Computed values

NiAl (nickel monoaluminide) [Pm-3m], atomic chlorine adsorbed on the (110) surface, vicinal (5 4 -1), unreconstructed, [1-11] step direction, terrace width 10.5 Å, Cl in the middle of the terrace (1 Al + 2 Ni of the terrace), 9.9 Å of step per Cl / DFT (PBEsol) / vertical distance above the unrelaxed terrace plane 1.78 Å / shortest Cl-Al interatomic distance, lower of 2 distinct values 2.32 Å / distance from chlorine to the closest aluminum atom (greater of 2 distinct values) 2.34 Å
Mo (molybdenum) [Im-3m], Pt solute atom at the (110) surface, (5 4 -1) vicinal slab, no reconstruction, steps ∥ [1-11], terraces 11.5 Å across, 1 Pt/8.1 Å of step, Pt-for-Mo substitution in the surface layer at mid-terrace / DFT (PBEsol) / vertical distance above the unrelaxed terrace plane -0.11 Å / minimum Pt-Mo distance 2.68 Å
Rh (rhodium) [Fm-3m], atomic fluorine adsorbed on the (111) surface, unreconstructed stepped (332) surface, 12.3 Å wide terraces, close-packed B steps with triangular microfacets, F adsorbed in hcp hollows at the terrace center every 8.0 Å parallel to the step, each bound to 3 terrace Rh / DFT (PBEsol) / vertical distance above the unrelaxed terrace plane 1.61 Å / minimum F-Rh distance 2.25 Å
RuAl [Pm-3m], adsorbed atomic F on the (110) surface, unreconstructed, with the step along [1-11], on the vicinal (5 4 -1) surface with terraces 10.9 Å wide, one F per 10.3 Å of step, with F in the terrace's middle, bonded to 1 Ru of the terrace / DFT (PBEsol) / vertical distance above the unrelaxed terrace plane 2.09 Å / minimum F-Ru distance 1.93 Å